DFT results

compound  symmetry  case  functional  d_min(Ni–Si), q = 0 [Å]  Δr(Ni) from the lattice site, q = 0 [Å]  d_min(Ni–Si), q = -1 [Å]  Δr(Ni) from the lattice site, q = -1 [Å]
ordered Ge0.25Si0.75  P-4m2  substitutional Ni on the Si site (Ni_Si), chemically ordered alloy, 1c position with a first shell of 4 Si at a mean radius of 2.36 Å  DFT-r2SCAN  2.20  0.21  2.20  0.17